Task: estimate the optB88-vdW result for RhGe [Pnma].
Answer: mean density of states in a window of roughly ±0.2 eV centred on EF 0.444 states/eV per atom

Task: estimate the r²SCAN+SOC result for the Ir₂Zn₂B (100) surface [P4/mbm] (8.5 Å film) (remark: doubtful).
Answer: mean density of states in a window of roughly ±0.2 eV centred on EF 0.397 states/eV per atom

Q: What does GAM give for the (100) surface of CaPd4In2 [I4/mcm] (7.9 Å film) (remark: doubtful)?
A: The mean density of states in a window of roughly ±0.2 eV centred on EF is 0.439 states/eV per atom.

Task: estimate the DFT-HSE06 result for the Fe₅Si (101) surface [P4/mmm] (10.6 Å film).
Answer: mean density of states in a window of roughly ±0.2 eV centred on EF 0.283 states/eV per atom, spin polarisation in the vicinity of the Fermi level -30.35 % and largest single-site spin moment (m_max) 3.207 μB

Task: estimate the BEEF-vdW result for a (0001) surface slab of TaNi₃ (about 13 Å thick).
Answer: mean density of states in a window of roughly ±0.2 eV centred on EF 0.433 states/eV per atom

Q: What does DFT-PBEsol give for LaCo₂B₂ [I4/mmm]?
A: The mean density of states in a window of roughly ±0.2 eV centred on EF is 0.439 states/eV per atom.

Q: What does optPBE-vdW give for a (001) surface slab of Pd₂Au₅Ag₂ (about 8 Å thick (on the ordered crystal's own axes)) (remark: doubtful)?
A: The mean density of states in a window of roughly ±0.2 eV centred on EF is 0.255 states/eV per atom.

Task: estimate the DFT-PBEsol result for the V₂MoPd (110) surface [P4/mmm] (4.3 Å film).
Answer: mean density of states in a window of roughly ±0.2 eV centred on EF 1.280 states/eV per atom

Task: estimate the DFT-r2SCAN result for the Ni₃Sn₂Sb₂ (010) surface [Cm] (4.0 Å film).
Answer: mean density of states in a window of roughly ±0.2 eV centred on EF 0.531 states/eV per atom

Task: estimate the DFT-HSE06 result for the Ni₂AuIn₄ (101̄1) surface [R3̄m] (10.7 Å film).
Answer: mean density of states in a window of roughly ±0.2 eV centred on EF 0.347 states/eV per atom

Task: estimate the r²SCAN+D3(BJ) result for the Rh₂Pd₃ (101̄1) surface [R3̄m] (9.4 Å film).
Answer: mean density of states in a window of roughly ±0.2 eV centred on EF 1.545 states/eV per atom

Q: What does HLE17 give for the AmP (110) surface [Fm3̄m] (6.0 Å film)?
A: The mean density of states in a window of roughly ±0.2 eV centred on EF is 0.706 states/eV per atom, the spin polarisation in the vicinity of the Fermi level is 86.99 % and the largest single-site spin moment (m_max) is 6.673 μB.

Task: estimate the DFT-r2SCAN result for the Hf₂MnIn (110) surface [P4/mmm] (6.6 Å film).
Answer: mean density of states in a window of roughly ±0.2 eV centred on EF 0.749 states/eV per atom

Task: estimate the DFT-HSE06 result for MgZr₃N₄ [I4/mmm].
Answer: mean density of states in a window of roughly ±0.2 eV centred on EF 0.186 states/eV per atom

Q: What does WC give for the MgYAu₂ (110) surface [P4/mmm] (4.8 Å film) (remark: doubtful)?
A: The mean density of states in a window of roughly ±0.2 eV centred on EF is 0.815 states/eV per atom.

Q: What does DFT-r2SCAN give for a (112̄0) surface slab of La₆Co₂Pd (about 14 Å thick ({10-10} on the underlying hexagonal axes), with Y for the outermost La)?
A: The mean density of states in a window of roughly ±0.2 eV centred on EF is 1.019 states/eV per atom.

Q: What does DFT-PBEsol give for the (110) surface of Ni4Cu [I4/m] (7.8 Å film)?
A: The mean density of states in a window of roughly ±0.2 eV centred on EF is 1.694 states/eV per atom, the spin polarisation in the vicinity of the Fermi level is -76.97 % and the largest single-site spin moment (m_max) is 0.674 μB.

Q: What does DFT-HSE06 give for the Cr₂Ta₂C₃ (110) surface [C2/m] (8.6 Å film)?
A: The mean density of states in a window of roughly ±0.2 eV centred on EF is 0.365 states/eV per atom.

Task: estimate the vdW-DF2 result for the Ta₄CN₃ (112̄0) surface [P6̄m2] (4.4 Å film).
Answer: mean density of states in a window of roughly ±0.2 eV centred on EF 1.023 states/eV per atom

Task: estimate the DFT-HSE06 result for the Ti₃CoS₆ (112̄0) surface [R3̄] (11.5 Å film).
Answer: mean density of states in a window of roughly ±0.2 eV centred on EF 0.346 states/eV per atom

Q: What does DFT-HSE06 give for Ti₃In₃Al₂ [P6̄2m]?
A: The mean density of states in a window of roughly ±0.2 eV centred on EF is 0.615 states/eV per atom.

Q: What does DFT-r2SCAN give for a (110) surface slab of MnFe₂PdNi₂ (about 7 Å thick (on the ordered crystal's own axes), with V for the outermost Mn)?
A: The mean density of states in a window of roughly ±0.2 eV centred on EF is 0.774 states/eV per atom and the largest single-site spin moment (m_max) is 3.605 μB.

Q: What does DFT-r2SCAN give for the Mn₃Co₄Ga (100) surface [I4/mmm] (6.0 Å film)?
A: The mean density of states in a window of roughly ±0.2 eV centred on EF is 0.574 states/eV per atom, the spin polarisation in the vicinity of the Fermi level is -15.07 % and the largest single-site spin moment (m_max) is 3.615 μB.

Q: What does DFT-PBEsol give for the SrPt₂GaGe (100) surface [P4/nmm] (8.6 Å film)?
A: The mean density of states in a window of roughly ±0.2 eV centred on EF is 0.555 states/eV per atom.

Q: What does OFR2 give for Sc₅Ag₄In [P4/mmm]?
A: The mean density of states in a window of roughly ±0.2 eV centred on EF is 0.767 states/eV per atom.

Q: What does rev-vdW-DF2 give for HfTaS₂Se₂ [P2/m]?
A: The mean density of states in a window of roughly ±0.2 eV centred on EF is 0.342 states/eV per atom.

Q: What does DFT-r2SCAN give for the AgCu₂ (112̄0) surface [P3̄m1] (4.0 Å film) (remark: doubtful: the k-mesh, or the interpolation on it, may be too coarse)?
A: The mean density of states in a window of roughly ±0.2 eV centred on EF is 0.295 states/eV per atom.

Task: estimate the DFT-PBEsol result for the MgNi₂H₃ (110) surface [Cmce] (8.0 Å film).
Answer: mean density of states in a window of roughly ±0.2 eV centred on EF 0.301 states/eV per atom

Task: estimate the BLYP result for the (11-20) surface of AlSnS2 [R-3m] (5.2 Å film).
Answer: mean density of states in a window of roughly ±0.2 eV centred on EF 0.401 states/eV per atom

Q: What does DFT-PBEsol give for the (0001) surface of Pt8Ag [P-31m] (20.4 Å film)?
A: The mean density of states in a window of roughly ±0.2 eV centred on EF is 1.551 states/eV per atom.

Q: What does DFT-r2SCAN give for the (100) surface of Ta5Ga3 [I4/mcm] (10.2 Å film)?
A: The mean density of states in a window of roughly ±0.2 eV centred on EF is 0.748 states/eV per atom.

Task: estimate the DFT-PBEsol result for BaGa5 [P6/mmm].
Answer: mean density of states in a window of roughly ±0.2 eV centred on EF 0.473 states/eV per atom